Computed values

HfZrNi2GaSb (Fdd2)
functional: r2SCAN
hole mass (harmonic mean over directions): 0.621 m_e
energy of mixing from Zr2Ni2GaSb and Hf2Ni2GaSb in the I-42d structure: 0.601 meV/atom

CdGa2GeO6 (C2/c)
functional: HSE06
remark: doubtful
hole mass (harmonic mean over directions): 8.674 m_e

SrCu2SiS4 (I-42m)
functional: SG4
hole mass (harmonic mean over directions): 0.714 m_e

SrZnBiH (P3m1)
functional: PBEsol
hole mass (harmonic mean over directions): 0.068 m_e
shear modulus (Hill average): 29.40 GPa
Young's modulus (Hill average): 71.92 GPa
elastic constant C11: 102.5 GPa
elastic constant C12: 31.68 GPa

cubic TiMnIrSn (F4̄3m)
functional: MGGAC
hole mass (harmonic mean over directions): 0.419 m_e

InGa2TeSSe (Cm)
functional: optB88-vdW
hole mass (harmonic mean over directions): 0.696 m_e

monoclinic K₃Ag₂AuAs₂ (C2/m)
functional: PBEsol
hole mass (harmonic mean over directions): 0.395 m_e
shear modulus (Hill average): 12.04 GPa
Young's modulus (Hill average): 31.48 GPa
highest zone-centre vibration of the computed cell: 239.2 cm⁻¹
energy of mixing from K3Au3As2 and K3Ag3As2 in the R-3m structure: -6.960 meV/atom
Poisson's ratio (Hill average): 0.307

rhombohedral CoCl₃ (R3̄), freestanding sheet, 1 layer
functional: rev-vdW-DF2
hole mass (harmonic mean over directions): 3.688 m_e